Simulation summary

With r2SCAN, we obtain for Cr$_{3}$SnN in No. 115 an a-axis thermal pressure coefficient at 300 K of 3.4 MPa/K, a thermal pressure coefficient along the b axis at 300 K of 3.4 MPa/K and a thermal pressure slope ∂P$_{th}$/∂T along c at 300 K of 4.5 MPa/K.